An O atom (bonded to 1 In and 2 Ga at 1.88 to 2.12 Å) in amorphous InGaZnO4 of low density (5.53 g/cm³) (defect-free, quenched sample 6) was studied in r2SCAN with semicore states (remark: such values missed their lab check; a learned potential made the glass), where its ¹⁷O NMR quadrupolar coupling parameter C_Q equals 5.36 MHz.